Computed values

## WTiCP(11$\bar{2}$0) surface (space group R3m, #160), 6.3 Å film
r²SCAN results
density of states within about 0.2 eV of the Fermi level: 0.645 states/eV per atom

## InSc$_2$N$_3$ (space group Immm, #71), substitutional germanium on the nitrogen site (site 1 of 2), 1 in 15
r2SCAN+D3(BJ) results
remark: doubtful: it includes the strain energy of another functional's geometry
substitution energy: 6.4 eV